First-principles data

formula; space group; method; formation energy [eV per atom]
MgCuAl; Cmcm; PET-OMAD-S (machine-learned potential); -0.15
BaZn2AgGa; I4mm; r2SCAN; -0.28